Simulation summary

Within GAM, a (001)-oriented slab of zinc tungstate (film thickness ca. 8 Å, Miller indices {101} in the underlying tetragonal lattice, Se substitution at the outermost O positions) is found to have an electron affinity of 5.45 eV.